Simulation summary

w-aluminum nitride, Al-site Mg next to Al-site Zr (Mg_Al–Zr_Al), charge +1, spin 1/2, about Cs symmetry, nucleus: Al with 4 N at 1.89 to 1.90 Å, 2.85 Å from the atom with the most spin by DD-PBE0 on HSE06 geometries → quadrupole coupling eQVzz/h of ²⁷Al 1.20 MHz, net spin on the atom (in its Voronoi cell) -0.005 electrons
sapphire (aluminium oxide), Al-site Hf next to an O vacancy (Hf_Al–V_O), charge -2, spin 1/2, about C1 symmetry, nucleus: Al with 6 O at 1.79 to 2.00 Å, 3.0 Å from the atom with the most spin by HSE06 (remark: the sign means little, as η is near 1) → quadrupole coupling eQVzz/h of ²⁷Al -4.15 MHz, field-gradient asymmetry η 0.98